Simulation summary

crystal; symmetry; functional; mean nearest-neighbour (NN) distance of zinc for a coordination number of 4 [Å]
orthorhombic Zn2Cd2SSeTe2; Amm2, No. 38; DFT (PBEsol); 2.528